{"formula": "cubic PdAgZnTl", "sg": "F-43m", "xc": "DFT-HSE06", "density of states within about 0.2 eV of the Fermi level [states/eV per atom]": 0.272, "mean Fermi velocity [10⁵ m/s]": 12.62, "shear modulus (Hill average) [GPa]": 9.51, "Young's modulus (Hill average) [GPa]": 27.59, "elastic constant C11 [GPa]": 95.51, "elastic constant C12 [GPa]": 89.87}
{"formula": "trigonal MgHf2Ni4Al", "sg": "P-3m1", "case": "(10-10) biaxial strain, ε = -0.5%", "xc": "DFT-PBEsol", "density of states within about 0.2 eV of the Fermi level [states/eV per atom]": 0.637, "energy relative to the unstrained cell [meV/atom]": 0.553, "mean in-plane stress, positive in tension [GPa]": -1.172}